Computed values

formula & theory & result \\
\hline
Mg-doped GaP (1×10¹³ cm⁻³) under +0.39% strain & effective-mass theory with HSE06 parameters and dopant level & binding energy (BE) 45.8 meV \\
GaAs with 1.3×10¹⁴ cm⁻³ Ge at +0.315% strain & effective-mass theory with HSE06 parameters and dopant level & binding energy (BE) 29.0 meV; root-mean-square radius 3.42 nm \\